AlNb4GeC2 (space group P-6m2, #187)
functional: PBEsol
bulk modulus: 193 GPa

MnCrV2 (space group P4/mmm, #123)
functional: PET-OMat-S (machine-learned potential)
bulk modulus: 221 GPa

Rh2Cu4Al9 (space group P-3m1)
functional: SevenNet-0 (machine-learned potential)
bulk modulus: 116 GPa

Cu4Ni3Mo (space group P-4m2, #115)
functional: PET-OMat-S (machine-learned potential)
bulk modulus: 175 GPa

Y2CoNi (space group P4/mmm)
functional: PBEsol
bulk modulus: 94 GPa

ZrInN2 (space group P4/mmm, #123), keeping the YZrN2 lattice
functional: r2SCAN
bulk modulus: 166 GPa

Ru3Ta4 (space group P6/mmm, #191)
functional: MACE-MPA-0 (machine-learned potential)
bulk modulus: 235 GPa

ScTi2MnO6 (space group R3)
functional: SevenNet-l3i5 (machine-learned potential)
bulk modulus: 169 GPa

PbCuSr (space group P6_3/mmc, #194), keeping the SrCuGe lattice
functional: r2SCAN
bulk modulus: 101 GPa

CuZr2Sb3 (space group P-4m2)
functional: PBEsol
bulk modulus: 104 GPa

MnFeB8 (space group P2/m)
functional: r2SCAN
bulk modulus: 283 GPa

CdKCO3Cl (space group P-6m2, #187)
functional: SevenNet-l3i5+D3(BJ) (machine-learned potential)
bulk modulus: 48 GPa

CdNb2Ti (space group P4_2/mmc, #131)
functional: HSE06
bulk modulus: 150 GPa

Lu2CN2O2 (space group P-3m1, #164)
functional: r2SCAN
bulk modulus: 141 GPa

CuNiCoTi (space group Pmmm, #47)
functional: SevenNet-0 (machine-learned potential)
bulk modulus: 161 GPa

Al6Cu2CoRu (space group P3m1, #156)
functional: r2SCAN
bulk modulus: 135 GPa

Hg7Se5Te2 (space group R3m)
functional: PET-OMAD-S (machine-learned potential)
bulk modulus: 46 GPa

Tl2ScYTe4 (space group P2/m, #10)
functional: PBEsol
bulk modulus: 37 GPa

FrCrTe2 (space group R-3m), on the lattice of FrCrSe2
functional: PBEsol
bulk modulus: 83 GPa

tungsten(IV) oxide (WO2) (space group Fm-3m, #225)
functional: PET-OMat-S (machine-learned potential)
bulk modulus: 254 GPa

CuCo2Hf2 (space group P4/mbm, #127), keeping the Hf2Co2Au lattice
functional: PET-OMat-S (machine-learned potential)
bulk modulus: 121 GPa

Zn5MgS4Te2 (space group R3, #146)
functional: PET-OMat-S (machine-learned potential)
bulk modulus: 55 GPa

BeHgS2 (space group R3m, #160)
functional: PBEsol
bulk modulus: 70 GPa

Mo5Ta2 (space group C2/m, #12), keeping the V2Mo5 lattice
functional: MACE-MPA-0 (machine-learned potential)
bulk modulus: 473 GPa

SnTe3 (space group P4/nmm, #129)
functional: PBEsol
bulk modulus: 52 GPa

Y2TiHf3Ir6 (space group Immm)
functional: MACE-MPA-0 (machine-learned potential)
bulk modulus: 158 GPa

GaMoO4 (space group Cmmm, #65)
functional: r2SCAN
bulk modulus: 242 GPa

ZnCu6Ni (space group P4/mmm, #123)
functional: SevenNet-0 (machine-learned potential)
bulk modulus: 138 GPa

CdPt2Mo (space group P4/mmm, #123)
functional: PET-OMat-S (machine-learned potential)
bulk modulus: 172 GPa

Mo3Ti4 (space group C2/m, #12)
functional: EAM (force field)
bulk modulus: 145 GPa

BaCu2S4 (space group I41/a)
functional: MACE-MPA-0 (machine-learned potential)
bulk modulus: 51 GPa

SnMgH6 (space group R-3, #148)
functional: SevenNet-0 (machine-learned potential)
bulk modulus: 17 GPa